First-principles data

DFT (PBEsol) gives rhombohedral Al₄GaO₁₂Y₃ (R3, #146) an E_form of -3.17 eV per atom. DFT-LDA gives monoclinic Al₄F₃N₃ (C2, #5) (remark: doubtful: it includes the strain energy of another functional's geometry) an E_form of -2.24 eV per atom. PBE+D3(BJ) gives rhombohedral As₂GeSn (R3m, #160) an E_form of 0.12 eV per atom. DFT (PBE) gives monoclinic NiPt₃Si₂Ti₂ (Pm, #6) an E_form of -0.71 eV per atom. As measured, ZrTiO4 (Pbcn) has a formation enthalpy of -2024.1 kJ/mol (298 K). r²SCAN+rVV10 predicts that monoclinic zirconium titanate (P2₁, #4) (remark: doubtful: it includes the strain energy of another functional's geometry) has an E_form of -3.59 eV per atom. revTPSS predicts that rhombohedral KO₃Pd₂ (R-3m, #166) (remark: doubtful: it includes the strain energy of another functional's geometry) has an E_form of -0.75 eV per atom. MACE-MPA-0 (machine-learned potential) gives tetragonal CaO₆ZnZr₂ (P4/mmm, #123) an E_form of -2.60 eV per atom. DFT (PBEsol) predicts that monoclinic Ge₅Sb₈Si (Pm, #6) has an E_form of 0.29 eV per atom.